Simulation summary

With r2SCAN meta-GGA, we obtain for Mg4ZnO5 (R-3m) (at 12 GPa) a volume of 9 Å³ per atom.

Calculations on Rb2HgGeSe4 (I-42m) (-1.5% biaxial strain in the (100) plane) with PBEsol+D3(BJ) yield a calculated band gap of 1.2 eV.